Computed values

## HfZr (P-6m2), (11-20) facet, 9.5 Å thick film
MS2 results
remark: doubtful: it includes the strain energy of another functional's geometry
surface energy per unit area: 1.97 J m⁻²

## RuNiAl2 (P4/mmm), (110) facet, 4.2 Å thick film
DFT-PBE results
remark: doubtful: it includes the strain energy of another functional's geometry
surface energy per unit area: 2.02 J m⁻²

## Hf2CN (P-3m1), (10-10) facet, 8.2 Å thick film
r2SCAN+SOC results
remark: doubtful: it includes the strain energy of another functional's geometry
surface energy per unit area: 2.68 J m⁻²

## Sr2CoH6 (Fm-3m), (111) facet, 17.2 Å thick film
DFT (LDA) results
remark: doubtful: it includes the strain energy of another functional's geometry
surface energy per unit area: 0.73 J m⁻²

## ZrNbSi2 (R-3m), (11-20) facet, 7.4 Å thick film
DFT-PBE results
surface energy per unit area: 1.83 J m⁻²

## rock salt YN, (110) facet, 6.9 Å thick film
DFT (LDA) results
remark: doubtful: it includes the strain energy of another functional's geometry
surface energy per unit area: 2.31 J m⁻²

## Sc3InN4 (I4/mmm), (100) facet, 9.0 Å thick film
DFT (r2SCAN) results
surface energy per unit area: 1.21 J m⁻²

## In3Ga2PAs4 (Imm2), (100) facet, 6.3 Å thick film
DFT (LDA) results
remark: doubtful: it includes the strain energy of another functional's geometry
surface energy per unit area: 0.74 J m⁻²

## Al2CO (P-6m2), (11-20) facet, 5.2 Å thick film
DFT-PBEsol results
surface energy per unit area: 1.42 J m⁻²

## NiMoP2 (P63/mmc), (11-20) facet, 6.6 Å thick film
DFT (r2SCAN) results
remark: doubtful: it includes the strain energy of another functional's geometry
surface energy per unit area: 2.09 J m⁻²

## Re (P63/mmc), (0001) facet, 11.2 Å thick film
SevenNet-0 (machine-learned potential) results
surface energy per unit area: 2.19 J m⁻²

## CrZrN2 (P4/mmm), (110) facet, 8.8 Å thick film
PW91 results
remark: doubtful: it includes the strain energy of another functional's geometry
surface energy per unit area: 1.09 J m⁻²

## HfZrH4 (C2/m), (010) surface, 5.3 Å film
DFT (r2SCAN) results
remark: doubtful: it includes the strain energy of another functional's geometry
surface energy per unit area: 1.93 J m⁻²

## rock salt ScN (Fm-3m), (001) facet, 11.3 Å thick film
DFT-PBE results
surface energy per unit area: 1.17 J m⁻²

## MnZn (Pm-3m), (110) surface, 10.4 Å film
DFT (LDA) results
remark: doubtful: it includes the strain energy of another functional's geometry
surface energy per unit area: 2.19 J m⁻²

## hexagonal ReB2, (10-10) facet, 5.0 Å thick film
DFT-PBE results
surface energy per unit area: 3.05 J m⁻²